Calculated properties

According to rev-vdW-DF2, CH₃C(CH)O adsorbed on the Al-terminated RuAl(100) surface (remark: this method missed its lab check) has a formation energy w.r.t. CH₄(g) + H₂O(g) + H₂(g) of 1.82 eV.
According to rev-vdW-DF2, W-substitutional Si in freestanding ML WSi₂N₄ (remark: such values missed their lab check) has a (0/+1) defect level above the top of the valence band of -0.24 eV, a donor ionization energy (0/+1) of 2.32 eV, an ε(+1/0) vs. vacuum of -5.59 eV, an acceptor ionization energy (-1/0) of 0.78 eV, a (-1/0) defect level below the bottom of the conduction band of 1.30 eV and an ε(0/-1) vs. vacuum of -4.56 eV.
At the r²SCAN+rVV10 level, a vacuum-separated Hf₀.₅Zr₀.₅O₂ (100) slab containing 6 cation planes and constructed from the antipolar orthorhombic structure (space group Pbca) (-3% equibiaxial strain, adsorbate-free, plane-by-plane Hf/Zr alternation, hkl relative to a 10.0 × 5.2 × 5.1 Å cell) (remark: not checked against measurements; it may have no barrier to the lower form; only metastable) shows a magnitude of the in-plane relative cation–anion displacement in the middle of the slab of 0.212 Å and an absolute value of the out-of-plane polar displacement u_OOP (cations relative to anions, slab centre) of 0.005 Å.
At the ωB97M-V/C-PCM//B3LYP-D4 level, the aqueous cleavage of the Si-O bond of SiH-O at a corner of the cage Si4O6, whose other corners bear H (a cluster model of hydrogen silsesquioxane) by HF (microsolvated by 3 extra waters, 1 mol/L etchant, associative route) (remark: this method missed its lab check; in ωB97M-V/SMD it lies below a neighboring minimum, so is no barrier from that side) shows a G_rel of the second TS (Si–O bond rupture with 2 H transfers, 25 °C, isolated reactants = 0) of 28.6 kJ/mol.
At the ωB97X-D3(BJ) level, the vapor-phase conversion of PtCl₂(CO)₂ and CH₃ into PtCl(CO)₂ and CH₃Cl by an abstraction mechanism shows a S(products) − S(reactants) at 298 K and 1 bar of 30.4 J/(mol K) and a ZPE contribution to the enthalpy of reaction of 13.2 kJ/mol.
At the PBEsol on HSE06 geometries level, a Si dangling bond (backed by three N) (charge +1; 6.4 Å into the amorphous Si3N4 from the interface; nearest its centre are Si at 0.0 Å, N at 1.6 Å and N at 1.7 Å) in a stack of SiO₂/Si₃N₄ interface model 2 (remark: atoms' shifts narrowly missed their lab check; one small model of the interface) shows a defect-induced Si 2p core-level binding-energy shift without final-state effects, for an individual atom 0.0 Å from the defect centre of 1.67 eV, a defect-induced N 1s core-level binding-energy shift without final-state effects, for an individual atom 1.6 Å from the defect centre of 1.14 eV, an initial-state N 1s core-level shift (CLS) in binding energy due to the defect for a single atom at 1.7 Å from its centre (lower in value of 2 inequivalent sites there) of 0.78 eV, a defect-induced initial-state N 1s binding-energy shift for one atom 1.7 Å from the defect center (higher-valued of 2 site types at that distance) of 0.93 eV, a defect-induced N 1s core-level binding-energy shift without final-state effects, for an individual atom 2.0 Å from the defect centre of 1.75 eV and a defect-induced Si 2p core-level binding-energy shift without final-state effects, for an individual atom 2.4 Å from the defect centre of 0.81 eV.
According to r²SCAN+rVV10//rev-vdW-DF2, CH₃C(O)₂CHC(C)O(a) → CH₃C(O)₂CC(C)O(a) + H(a) on the Mo(110) facet (remark: not checked against measurements) has a reaction energy with each species adsorbed separately of 0.23 eV.
According to RPBE//r²SCAN+rVV10, the reaction Ge2H6(g) → GeH3* + GeH3* (dissociative adsorption) at two neighbouring top atoms (bare Si and bare Si) on otherwise H-terminated Si(111) (1.15 nm² simulation cell) (remark: not checked against measurements) has an adsorption energy prior to reaction, negative for binding of 0.00 eV and an energy of the product relative to the separated reactants of -2.03 eV.
According to PBEsol ΔSCF on r²SCAN+rVV10 geometries, an N atom (bonded to N and C) of intact adsorbed benzotriazole on bare α-Al2O3(0001) (coverage 0.73 per nm²) (remark: not checked against measurements; less sure, as electrons probably drifted into a level that the hole pulls down) has a core-level N 1s binding-energy shift (relative to N bonded to N and C in gaseous benzotriazole) of -0.24 eV.
According to DFT (r2SCAN), the B-Cl pair (interstitial B and Cl on Cu's site) in Cu (space group Fm-3m) (108-site supercell, 3.39 Å apart, sharing no host neighbours, B beside 6 Cu) (remark: not checked against measurements; the lone B has another site of nearly the same energy) has an E_b (positive if bound) of 0.144 eV.
At the B2GP-PLYP-D3(BJ)//ωB97X-D3(BJ) level, Cl⁺ fragment ion production via e⁻ + SiF₂ClBr → SiF₂Br + Cl⁺ + 2e⁻ in the gas phase (remark: not checked against measurements) shows a 0 K thermochemical threshold energy of 17.66 eV.
At the BEEF-vdW on rescaled rev-vdW-DF2 geometries level, the W(110) slab with a single Hf-for-W substitution at 2.2 Å depth (remark: the same calculation in rev-vdW-DF2 missed its lab check on pure metals) shows a Hf_W defect formation energy with chemical potentials from solid Hf and solid W of -0.21 eV and an E_seg (vs. equivalent site 4.4 Å deep, negative when this site is preferred) of 0.05 eV.
According to harmonic transition-state theory on rev-vdW-DF2, Me-amd* + BH₂* formation from BH₂N(C(CH₃)(NCH₃))(CH₃)* on a (0001)-oriented Ru surface (Me-amd: N,N'-dimethylacetamidinate) (remark: this method missed its lab check on barriers) has a log10 of the forward rate constant in s⁻¹ at 200 °C of 4.2, a log10 of the forward rate constant in s⁻¹ at 300 °C of 6.0, a log10 of the forward rate constant in s⁻¹ at 400 °C of 7.2, a log10 of the backward rate constant in site⁻¹ s⁻¹ at 300 °C and unit coverages of 9.3 and a log10 of the reactive sticking coefficient at 300 °C of 0.0.
According to HISS, a substitutional C impurity at the O site in quartz (silica) (space group P3₂21) (spin state with total moment 1 μB for defect charge +1 and 2 μB for defect charge 0, metastable form of the defect at charge +1) (remark: one charge is never the lowest (negative U); this method missed its lab check) has a (0/+1) defect level above the top of the valence band of 1.97 eV and a donor ionization energy (0/+1) of 7.00 eV.
At the r²SCAN+rVV10//rev-vdW-DF2 level, Al(CH₃)* + H* → Al* + CH₄* on Al/Rh-terminated RhAl(110) (remark: this method puts whole depositions too far uphill) shows a reaction energy with each species adsorbed separately of 0.91 eV.
According to r²SCAN+rVV10, the reaction Cl* + H* → HCl(g) (recombinative desorption; both atoms leave one Si atom) with both atoms from the first of two neighbouring top atoms that aren't dimerised (SiH-Cl and SiH-H) on 2×1-reconstructed Ge(001) with a single atomic layer of Si at the surface, otherwise H-saturated (2.56 nm² simulation cell) (remark: not checked against measurements) has an E_rxn to fully separated products of 2.54 eV, a ΔE_r to the adsorbed product state, prior to desorption of 2.28 eV and an energy needed to release the adsorbed product into the gas phase of 0.27 eV.